Simulation summary

* sinoite (Si₂ON₂), point defect Au_Si: DFT-r2SCAN (remark: this charge state isn't settled) Bader charge of the Au atom (defect charge +1) 1.15 e
* ordered Hf₀.₅Zr₀.₅O₂ in P-1, triclinic, point defect Au_Zr, ordered alloy: DFT-r2SCAN Bader charge of the Au atom (defect charge +1) 1.70 e, Bader charge of the Au atom (defect charge -1) 1.23 e, Bader charge of the Au atom (defect charge -2) 0.92 e, Bader charge of the Au atom (defect charge -3) 0.49 e
* 2H-MoS₂, point defect Auᵢ: r²SCAN+rVV10 Bader charge of the Au atom (defect charge +1) 0.27 e
* alpha-SnO in P4/nmm, interstitial Au: r²SCAN+rVV10 Bader charge of the Au atom (defect charge +1) -0.71 e
* cubic Y₂O₃ in Ia-3, cubic, point defect Au_Y, Wyckoff position 24d, coordinated by 6 O at an average distance of 2.28 Å: DFT-r2SCAN (remark: this charge state isn't settled) Bader charge of the Au atom (defect charge +3) 1.12 e
* gold adatom on a single layer of GaTe in vacuum, with no substrate: DFT-HSE06 (remark: the same atoms are lower as another defect; such sites, shapes and spins missed their lab check) Bader charge of the Au atom (charge 0) -0.34 e, net spin moment (charge -1) 0.0 μB, distance from the Au atom to its nearest neighbour, Te (charge -1) 2.96 Å, height of the Au atom above the sheet's outer atomic plane (charge -1) 1.88 Å, Bader charge of the Au atom (charge -1) -0.44 e
* AlAs, point defect Au_Al: DFT-r2SCAN (remark: this charge state isn't settled) Bader charge of the Au atom (defect charge 0) -0.22 e
* 2H-WS₂, point defect Au_W: r²SCAN+rVV10 Bader charge of the Au atom (defect charge +1) 0.29 e, Bader charge of the Au atom (defect charge 0) 0.30 e, Bader charge of the Au atom (defect charge -1) 0.15 e